We ran DD-r2SCANH with spin-orbit coupling on zinc blende InP in F-43m, #216 and found that its calculated VBM–CBM gap is 1.53 eV. When it is measured, the band gap is 1.34 eV (zincblende, 300 K, direct).

When Cu2InAlSe2S2 in P1 is calculated with HSEsol, the calculated VBM–CBM gap is 1.77 eV.